DFT results

| crystal | system | theory | remark | mean E_seg per antisite atom (vs. substitutional site in bulk IrAl, negative = bound) [eV] |
|---|---|---|---|---|
| Ir_Al at the asymmetric Σ75 (3 -4 0)/(2 -11 10) GB (θ = 52.2°) in CsCl-structured IrAl | most stable configuration found, antisite areal density 2.98 nm⁻² | DFT (PBEsol) | not checked against measurements | -1.74 |